Simulation summary

Calculations on Pb2SeTe (R-3m) with DFT (LDA) yield a volume per atom of 29.8 Å3/atom.
Calculations on Sn3SiO8 (C2) with DFT-PBEsol yield a volume per atom of 12.9 Å3/atom.
With PBE+D3(BJ), we obtain for W3S4Se2 (Cm) a volume per atom of 18.2 Å3/atom.
With DFT-PBEsol, we obtain for ZnCuMg2O4 (Pmmm) a volume per atom of 9.4 Å3/atom.